| Compound | Space group | System | Theory | Computed band gap [eV] |
|---|---|---|---|---|
| BiSbSe2Te | - | sheet, two layers, parallel, Se over Bi | DFT-LDA | 0.59 |
| LiLaCdSb2 | Pmmm, orthorhombic | - | DFT (r2SCAN) | 0.00 |
| Re6GaIr | P4/nmm, tetragonal | superlattice, 2/2 stacking | DFT (r2SCAN) | 0.00 |
| Tl2O | - | freestanding sheet, 2L, parallel orientation, Tl eclipsing Tl | DFT (r2SCAN) | 0.92 |